Simulation summary

[LAK on r²SCAN geometries] amorphous In-Ga-Zn-O (In:Ga:Zn = 2:2:1), O atom (bonded to 3 In and 1 Ga; 3.71 Å from the defect) at interstitial H (charge +1; as a hydroxyl; nearest metals Zn at 2.4 Å, Zn at 2.4 Å, In at 2.7 Å, In at 3.4 Å and Ga at 3.5 Å) (remark: such values missed their lab check; a learned potential made the glass): quadrupole coupling C_Q of ¹⁷O = 1.06 MHz
[HSE06 on r²SCAN geometries] underdense amorphous InGaZnO4 of density 4.75 g/cm³, O atom (bonded to 2 In and 1 Ga at 1.85 to 2.11 Å), quenched structure 5, no defects (remark: such values missed their lab check; a learned potential made the glass): quadrupole coupling C_Q of ¹⁷O = 5.68 MHz
[LAK on r²SCAN geometries] amorphous In-Ga-Zn oxide (In:Ga:Zn = 1:3:6), O atom (bonded to 1 Ga and 2 Zn at 1.83 to 1.92 Å), defect-free, quenched sample 4 (remark: such values missed their lab check; a learned potential made the glass): quadrupole coupling C_Q of ¹⁷O = -4.15 MHz
[HSE06 on r²SCAN geometries] amorphous In-Ga-Zn oxide (In:Ga:Zn = 1:1:2), O atom (neighbours Ga at 1.82 Å (which has 4 O), Zn at 1.92 Å (4 O), Zn at 1.95 Å (3 O); 3.47 Å from the defect) at an O vacancy (charge 0; the missing O was bonded to 2 In and 2 Zn; nearest metals Zn at 1.7 Å, In at 2.2 Å, In at 2.6 Å, Zn at 3.0 Å and Ga at 3.1 Å) (remark: such values missed their lab check; a learned potential made the glass): quadrupole coupling C_Q of ¹⁷O = 3.94 MHz, field-gradient asymmetry η = 0.76